DFT-r2SCAN gives ZnBeHf (P-6m2, #187) a total magnetic moment per atom of 0.00 Bohr magnetons per atom.